Calculated properties

Compound	Space group	experimental value	Theory	Remark	Calculated band gap [eV]
TlCuTeS3	Cmcm	-	DFT-r2SCAN	-	0.0
Ba2Sc2Sn2O	I4/mmm	-	DFT-HSE06	-	0.0
CeU2O7	C2/m	-	DFT-HSE06	-	1.8
K3Tm3US8	R-3m	-	r2SCAN+rVV10	4f levels left out	0.9
PdZn15	P-6m2	-	DFT-r2SCAN	-	0.0
boron nitride	Fmm2	BN (hexagonal, P63/mmc): band gap 5.9 eV	DFT-HSE06	-	4.7
Cs2SrPuO6	Fm-3m	-	DFT-HSE06	-	2.5
Y2Cu7	R-3m	-	DFT-r2SCAN	-	0.0
BaYCuTe2Se	Cmcm	-	DFT-HSE06	-	1.3
MgAu2	C2/m	-	DFT-HSE06	-	0.0
KCaMnCl5	C2/c	-	DFT-HSE06	-	5.7
Tl3InNp2S6	C2/m	-	DFT-HSE06	-	0.8
Sr4Nb2O9	P63/m	-	DFT-HSE06	-	5.4
Sr4LaMn5O13	P2/m	-	r2SCAN+U	-	0.0
Mg3NiO4	Cmmm	-	DFT-HSE06	-	5.3
BaNi2Si2	Cmcm	-	DFT-r2SCAN	-	0.0
K2Mn2C12O12·2H2O	P21/c	-	r2SCAN+rVV10	-	1.7
Tl-1212 TlSr2YCu2O7	-	-	DFT-HSE06	-	2.2
V2MoSe6	C2/m	-	DFT-HSE06	-	0.1
PtP2O6	Pmna	-	DFT-HSE06	-	4.4
Ti8C4ON3	R-3m	-	DFT-r2SCAN	-	0.0
Ca2Au2Zn15	R-3m	-	DFT-r2SCAN	-	0.0
HfTaMo	I4mm	-	DFT-r2SCAN	-	0.0
La3Ni7Zn2	R-3m	-	DFT-r2SCAN	-	0.0
Bi3Te2S2	C2/m	-	r2SCAN+rVV10	-	0.0
Hf3Co4P4	Immm	-	DFT-r2SCAN	-	0.0
MnNi5Zn6	Immm	-	DFT-r2SCAN	-	0.0
KAg2CrCl6	R3	-	DFT-HSE06	-	3.0
HoCuGe	P63mc	-	DFT-HSE06	4f levels left out	0.0
C8H20Cl4O6Tc	Fdd2	-	DFT-HSE06	-	3.3
Na2PbVCl8	P2/m	-	DFT-HSE06	-	0.7
SiSeS	C2/m	-	DFT-HSE06	-	3.1